Simulation summary

ZrNi4Ga [No. 216] / DFT-LDA / near-Fermi-level density of states (DOS, window half-width ≈ 0.2 eV) 0.838 states/eV per atom
RuCu4Al3 [No. 156] / AM05 / near-Fermi-level density of states (DOS, window half-width ≈ 0.2 eV) 0.461 states/eV per atom